First-principles data

LDA run on TaPd in No. 129 finished: ΔHf = -0.4 eV atom⁻¹
r²SCAN run on Nb2Ti3N5 in No. 187 finished: density of electronic states g(E) within roughly 0.2 eV on either side of the Fermi level = 0.231 states/eV per atom, spin polarization near EF = -61.07 %, max. atomic spin moment ms = 0.702 μB
PBEsol run on SrCoNi3O8 in No. 166 finished: mass per unit volume = 4.751 g/cm^3, ⟨dNN⟩ = 1.923 Å, a-axis length = 5.608 Å, lattice parameter c = 17.34 Å, average Sr-site bond length (6 nearest neighbors) = 2.519 Å
PBEsol run on LiLa2NbO6 in No. 14, (001) biaxial strain, ε = -1.2% finished: energy relative to the unstrained structure = 1.982 meV/atom, average of the two in-plane principal stresses (tension taken as positive) = -2.050 GPa
SOGGA run on KRuF6 in R-3 finished: max. atomic spin moment ms = 2.068 μB, median ħω of optical transitions = 7.301 eV
PBEsol run on Zr3NbCN3 in P4/mmm finished: density of electronic states g(E) within roughly 0.2 eV on either side of the Fermi level = 0.349 states/eV per atom, isotropic shear modulus μ (Hill approximation) = 177.6 GPa, E_Hill = 439.2 GPa, elastic modulus C11 = 591.8 GPa, elastic modulus C12 = 112.0 GPa, elastic modulus C13 = 112.5 GPa
MACE-MPA-0 (machine-learned potential) run on V6WPd in Cmmm finished: energy relative to the ordered I4/mmm structure = -12.39 meV/atom
HSE06 run on MnAlCl6 in No. 12 finished: calculated band-gap energy = 1.3 eV
PBEsol run on Li2BaGeSTeSe2 in No. 8 finished: hole effective mass mh* harmonically averaged over directions = 0.673 m₀
PBEsol+D3(BJ) run on Mg2C in No. 225, uniaxial strain ∥ [111]: +2% finished: energy relative to the unstrained structure = 2.357 meV/atom, stress along the uniaxial loading direction (positive for tension) = 2.935 GPa
BEEF-vdW run on Cs2AlF6 in No. 164, under an applied pressure of 15 GPa finished: cell volume per atom = 14 Å³/atom
r²SCAN run on MgGa2O4 in No. 62 (remark: doubtful) finished: hole effective mass mh* harmonically averaged over directions = 5.997 m₀
PBEsol run on Ag2In2S3Te in C2 finished: calculated band-gap energy = 0.2 eV
B3PW91 run on Pb3CdSe2Te2 in No. 166, (11-20) biaxial strain, ε = +0.75% finished: calculated Eg^dir = 1.607 eV
PBEsol run on Sr4In2Zn6Sn3Ge5 in No. 42 (remark: doubtful) finished: density of electronic states g(E) within roughly 0.4 eV on either side of the Fermi level = 0.217 states/eV per atom
r²SCAN run on MnFe8Ni3 in No. 47 (remark: without LO-TO splitting) finished: ω_max(Γ) = 313 1/cm